[r2SCAN+U] magnesium vanadium oxide (Mg4VO5) (C2/m, No. 12), (3 1 -2) surface, on: cation: H2O adsorption energy (ΔE_ads) at a cationic metal or metalloid center = -0.67 eV, NH3 adsorption energy (ΔE_ads) at a cationic metal or metalloid center = -0.75 eV, E_ads(H2O) − E_ads(NH3) on a metal or metalloid ion = 0.08 eV
[r2SCAN+U] wurtzite MnO(10-10) (P6_3mc, No. 186): H2O adsorption energy (ΔE_ads) at a cationic metal or metalloid center = -1.10 eV, CO adsorption energy (ΔE_ads) at a cationic metal or metalloid center = -0.51 eV, E_ads(CO) − E_ads(H2O) on a metal or metalloid ion = 0.59 eV
[r²SCAN] monoclinic ZnWO4(0 1 0): H2O adsorption energy (ΔE_ads) at a cationic metal or metalloid center = -0.78 eV, CO adsorption energy (ΔE_ads) at a cationic metal or metalloid center = -0.30 eV, E_ads(CO) − E_ads(H2O) on a metal or metalloid ion = 0.48 eV